Computed values

formula  symmetry  system  functional  result  experiment
RbCl  Pm-3m  +1% biaxial strain in the (110) plane  DFT (PBEsol)  wavenumber of the lowest-lying optical phonon at the Brillouin zone centre (negative if imaginary) 91.72 cm⁻¹; ε_∞ (isotropic average) 2.733  unstrained RbCl (Fm-3m): electronic permittivity = 2.18 (298 K)
CuTi  P6₃/mmc  -  DFT (PBEsol)  wavenumber of the lowest-lying optical phonon at the Brillouin zone centre (negative if imaginary) 78.21 cm⁻¹  -
Bi₄Ni  P4/nbm  -  MACE-MPA-0 (machine-learned potential)  wavenumber of the lowest-lying optical phonon at the Brillouin zone centre (negative if imaginary) 13.06 cm⁻¹  -
InBSb₂  P3m1  -  DFT (PBE)  wavenumber of the lowest-lying optical phonon at the Brillouin zone centre (negative if imaginary) 35.70 cm⁻¹  -
Ga5Sb4Bi  I-4m2  on the lattice of In5Sb4Bi  PET-OMAD-S (machine-learned potential)  wavenumber of the lowest-lying optical phonon at the Brillouin zone centre (negative if imaginary) 37.61 cm⁻¹  -
ThTi2O6  C2/m  -  r2SCAN meta-GGA  wavenumber of the lowest-lying optical phonon at the Brillouin zone centre (negative if imaginary) 113.5 cm⁻¹  -
Zn₃MgS₃Se  P3m1  -  DFT (PBEsol)  wavenumber of the lowest-lying optical phonon at the Brillouin zone centre (negative if imaginary) 42.61 cm⁻¹  -
Ni2In3  P-3m1  +1% biaxial strain in the (0001) plane  PET-OMat-S (machine-learned potential)  wavenumber of the lowest-lying optical phonon at the Brillouin zone centre (negative if imaginary) 98.05 cm⁻¹  -
Pt3Cu3Al2  R-3m  -  PET-OMat-S (machine-learned potential)  wavenumber of the lowest-lying optical phonon at the Brillouin zone centre (negative if imaginary) 32.93 cm⁻¹  -
Zr₂N₂ClBr  Pmm2  -  PBE+D3(BJ)  wavenumber of the lowest-lying optical phonon at the Brillouin zone centre (negative if imaginary) 55.68 cm⁻¹; ε_∞ (isotropic average) 5.629  -
PtK₂C₂  P-3m1  uniaxial strain ε = +2% along [11-20]  DFT (PBE)  wavenumber of the lowest-lying optical phonon at the Brillouin zone centre (negative if imaginary) 50.73 cm⁻¹  -
Cd₂SSe  P3m1  biaxially strained by -1.5% in the (0001) plane  Stillinger-Weber (force field)  wavenumber of the lowest-lying optical phonon at the Brillouin zone centre (negative if imaginary) 85.13 cm⁻¹  -